Computed values

At the r2SCAN level, monoclinic Mn6S4SeTe [Cm, No. 8] (uniaxial strain ε = +0.5% along [001]) (remark: not the ground state) shows an average volume per atom of 25 Å3/atom.

At the mTASK level, tetragonal MgMnSe2 [P-4m2, No. 115] (+2% (001) biaxial strain) (remark: doubtful: the cells may be in different spin or electronic states, so their differences needn't come from the stated change) shows a maximum local spin moment of 4.591 μ_B.

At the PBEsol level, tetragonal Mo5RuGe2 [P-4m2, No. 115] shows a single-crystal elastic constant C33 of 452.1 GPa, a single-crystal elastic constant C44 of 86.39 GPa, a Poisson's ratio from the Hill-averaged bulk and shear moduli of 0.323, a polycrystalline P-wave velocity of 6.208 km s⁻¹, a vt (polycrystal) of 3.174 km s⁻¹ and a θD from the mean sound velocity of 433.0 K.

According to optB86b-vdW, hexagonal Zr3O [P6322, No. 182] (-1% (0001) biaxial strain) has a DOS within ~0.2 eV of EF of 0.722 states/eV per atom.

According to r2SCAN, triclinic Al2SSeTe [P1, No. 1] has an average volume per atom of 27 Å3/atom.

At the WC level, ZrNbSi2Sb2 [P4mm] shows a theoretical band-gap energy of 0.0 eV.

At the r2SCAN0 level, monoclinic SnBr2I2 [C2/c, No. 15] (under 2 GPa pressure) shows a theoretical minimum direct band gap of 3.733 eV.

At the TASK level, Li2TlAsS4 [I-42m] shows an average electron effective mass of 0.96 m_e.

According to HSE06, monoclinic LaAlHfO5 [C2/c, No. 15] has a theoretical band-gap energy of 5.1 eV.

At the SCAN level, Cd2B2SiO7 [P-421m] (remark: doubtful: it includes the strain energy of another functional's geometry) shows a formation energy of -2.4 eV/atom.

At the PET-OMat-S (machine-learned potential) level, monoclinic Sn4Pb2Se3Te3 [P2/m, No. 10] (under 2 GPa pressure) shows an average volume per atom of 30 Å3/atom.

At the MACE-MPA-0 (machine-learned potential) level, hexagonal Co4RuNi [P-6m2, No. 187] (remark: without LO-TO splitting) shows a highest Γ-point phonon frequency of 261 1/cm.